Computed values

a-InGaZnO (In:Ga:Zn = 4:1:1), O atom (of a hydroxyl; neighbours In at 2.13 Å (which has 5 O), In at 2.25 Å (6 O), In at 2.53 Å (6 O); H at 0.978 Å; 0.98 Å from the defect) at interstitial H (charge +1; as a hydroxyl; nearest metals In at 2.4 Å, In at 2.6 Å, In at 2.7 Å, Zn at 2.7 Å and In at 3.1 Å) by LAK with a full core hole on r2SCAN geometries (remark: such values missed their lab check; a learned potential made the glass) → shift of the onset of the O K-edge absorption (relative to the same atom without the defect) 2.44 eV, shift of the centroid of the O K-edge absorption (relative to the same atom without the defect) 1.02 eV
reaction RuH2(PF3)4(g) + 2 O2(g) → Ru(s) + 4 POF3(g) + H2(g) by r2SCAN+rVV10//rev-vdW-DF2 (remark: this method missed its lab check, putting depositions too far uphill) → electronic reaction energy -9.32 eV, reaction free energy with each gas at 1 bar (200 °C) -10.43 eV, reaction free energy with each gas at 1 bar (300 °C) -10.65 eV, reaction free energy with each gas at 1 bar (400 °C) -10.86 eV
single W adatom on Cu(100) with Al in a quarter of its top layer by transition-state theory on r2SCAN+rVV10 (remark: not checked against measurements; the adatom is metastable, as it's lower once it enters or rearranges the surface; functionals disagree on its spin; the added element's arrangement is assumed) → rate per path of hopping in the easiest direction (25 °C) 0.96 s⁻¹, rate per path of hopping in the easiest direction (100 °C) 300 s⁻¹, rate per path of hopping in the easiest direction (250 °C) 210000 s⁻¹, rate per path of hopping in the easiest direction (400 °C) 8e+06 s⁻¹
ordered Hf0.5Zr0.5O2 (space group Pc, monoclinic), titanium incorporated on the hafnium sublattice, polar orthorhombic phase, Hf and Zr in alternate (001) planes, charge +1, spin 1/2, about C1 symmetry, nucleus: O with 2 Hf at 2.06 to 2.12 Å and 1 Zr at 2.18 Å, 2.72 Å from the atom with the most spin by r2SCAN on HSE06 geometries (remark: a lower, rearranged state exists; in a test radical the isotropic part was over 25% off the all-electron value) → isotropic ¹⁷O hyperfine coupling a -8.86 MHz, axial ¹⁷O hyperfine coupling b (A∥ = a + 2b) -8.63 MHz